DFT results

crystal & space group & method & N(E) within ~0.2 eV of EF [states/eV per atom] & modulus of rigidity (Hill average) [GPa] & E_VRH [GPa] & elastic tensor component C11 [GPa] & elastic tensor component C12 [GPa] & elastic tensor component C13 [GPa] \\
\hline
Sn2Ir5 & P4/mmm, no. 123 & GGA-PBEsol & 1.054 & 69.87 & 189.0 & 293.6 & 174.0 & 191.7 \\